Mg2TeS (Pm) by EV93 → average ε∞ 4.523, zero-frequency electronic refractive index (directional average) 2.127
KMg4SbBi2 (P4/mmm) by PBEsol (remark: doubtful: two programs disagree under PBEsol) → average ε∞ 11.44, zero-frequency electronic refractive index (directional average) 3.383
Ca4SrO5 (C2/m), (001) in-plane biaxial strain of -0.8% by r2SCAN+D4 → average ε∞ 3.534, zero-frequency electronic refractive index (directional average) 1.880
Au2Ca2SeTeF2 (P4mm), at the lattice parameters of Ca2Ag2SeTeF2 by r2SCAN (remark: doubtful) → average ε∞ 7.373, zero-frequency electronic refractive index (directional average) 2.715
zinc metasilicate ilmenite, at p = 10 GPa by LDA+U → average ε∞ 3.633, zero-frequency electronic refractive index (directional average) 1.906, linear birefringence (e-ray index minus o-ray index) 0.021 [expt.: ZnSiO3 (amorphous) at ambient pressure: refractive index = 1.65 (at 589 nm)]
AuAgMgGeS4 (I-4) by PBEsol (remark: doubtful) → average ε∞ 8.406, zero-frequency electronic refractive index (directional average) 2.899
MgV2O6 (C2/m) by N12 → average ε∞ 4.121, zero-frequency electronic refractive index (directional average) 2.030
Ga2BaSe2Te2 (Cccm) by r2SCAN → average ε∞ 6.270, zero-frequency electronic refractive index (directional average) 2.504